Computed values

Calculations on an MFM capacitor at V = 0 (film: Pca21 ZrO2 (001), both electrodes: W (110)) (8 cation planes thick, bcc W strained to fit the film, abrupt single-domain model, polarization counted from cubic fluorite, with 1/2 N added for each outermost cation at its top interface, polarized toward the top interface) with LDA on r2SCAN+rVV10 geometries (remark: not checked against measurements) yield a top-interface n-type SBH change from its stoichiometric value of -0.40 eV.